DFT results

At the HSE06 level, the Cu$_\text{Zn}$ defect in zinc-blende ZnS (most stable configuration of each charge state) (remark: not checked against measurements) shows a lowest principal value of the elastic dipole (positive if it expands the crystal) (charge 0) of -3.3 eV, a middle principal value of the elastic dipole (positive if it expands the crystal) (charge 0) of -0.2 eV and a highest principal value of the elastic dipole (positive if it expands the crystal) (charge 0) of -0.2 eV.